Within DFT-HSE06, InAl5As3P3 [P3m1] (at 3 GPa) is found to have a lattice constant a of 3.939 Å, a c lattice constant of 19.36 Å, a calculated density of 3.622 g/cm^3, a mean nearest-neighbour distance of 2.385 Å, a smallest first-neighbour distance of phosphorus of 2.344 Å and a maximum first-shell P–neighbour separation r_max of 2.388 Å.

Within DFT-PBEsol, C1b NiMnSb is found to have a lattice constant a of 5.819 Å, a calculated density of 7.933 g/cm^3, a mean nearest-neighbour distance of 2.520 Å, a smallest first-neighbour distance of nickel of 2.520 Å and a maximum first-shell Ni–neighbour separation r_max of 2.520 Å. Experimentally, it has a = 5.925 Å (C1b half-Heusler) and a density of 7530 kg/m³ (C1_b half-Heusler).